First-principles data

Crystal	Space group	System	Theory	Remark	Result
rutile HfO2	-	C-on-O substitution (C_O), 1 in 16	HSE06	-	computed energy separation between the highest filled and lowest empty states 0.000 eV; net spin magnetization integrated over the cell 2 μB; largest local spin magnetic moment μ_spin 0.775 μB
InGaSeTe	P3m1	As substituting for Te (site 2 of 4), 25% As	r²SCAN+D3(BJ)	-	computed energy separation between the highest filled and lowest empty states 0.000 eV
beta-GaSe	-	neutral antisite Ga on the Se sublattice (Ga_Se), 32-atom cell	PBE+D3(BJ)	doubtful: the moment doesn't fit the electron count, so bands are partly filled on this k-mesh	computed energy separation between the highest filled and lowest empty states 0.000 eV
Ga3AlAsSb3	R3m	under -1.5% of biaxial strain in the (0001) plane (on the ordered crystal's own axes)	PBEsol	-	computed energy separation between the highest filled and lowest empty states 0.153 eV; computed width of the largest electronic gap close to EF 0.204 eV
monoclinic Al4ScYN6	Cm, no. 8	C-on-N substitution (C_N) (next to 2 Al), 16.7% C	PBEsol0	-	computed energy separation between the highest filled and lowest empty states 1.521 eV; net spin magnetization integrated over the cell 1 μB; largest local spin magnetic moment μ_spin 0.350 μB
trigonal Ge11Si	P3m1, no. 156	neutral vacancy on the Ge sublattice (V_Ge) (site 5 of 11), 48-atom cell	PBE	-	computed energy separation between the highest filled and lowest empty states 0.000 eV
Cs2SnI6	Fm-3m	neutral Sn interstitial, 36-atom cell	HSE03	-	computed energy separation between the highest filled and lowest empty states 0.000 eV; net spin magnetization integrated over the cell 0.000 μB; largest local spin magnetic moment μ_spin 0.147 μB
orthorhombic Ca3GeO	Imma, no. 74	-	LDA	-	computed energy separation between the highest filled and lowest empty states 0.000 eV